DFT results

1. V3Si2 (P4/mbm), (111) surface: DFT (PBEsol) surface energy σ 2.50 J/m²
2. Zr2Ge(112) surface (#140): DFT-LDA surface energy σ 2.13 J/m²
3. C54 TiSi2 (Fddd), (001) surface: DFT (r2SCAN) surface energy σ 2.00 J/m²
4. TaSi (Immm), (101) surface: DFT (r2SCAN) surface energy σ 2.87 J/m²
5. GaBe2Ti2(201) surface (#127): DFT (r2SCAN) surface energy σ 2.29 J/m²
6. Tb5Se4(10-14) surface (#166): DFT (r2SCAN) (remark: perhaps lowered by a distortion) surface energy σ 0.68 J/m²
7. PtSi64(10-10) surface (#166): DFT (r2SCAN) (remark: may be polar) surface energy σ 1.51 J/m²
8. VGe(201) surface (#198): DFT (r2SCAN) surface energy σ 1.78 J/m²
9. Ga15InTe8Se32(101) surface (#82): DFT (r2SCAN) surface energy σ 0.33 J/m²
10. Nb4Ba4O11(110) surface (#123): DFT (r2SCAN) surface energy σ 1.24 J/m²
11. ZnRuNb6(221) surface (#200): DFT (r2SCAN) surface energy σ 2.63 J/m²
12. ZrCd3Ag8Ge4Te12Se4(20-1) surface (#8): r2SCAN+rVV10 (remark: perhaps lowered by a distortion) surface energy σ 0.33 J/m²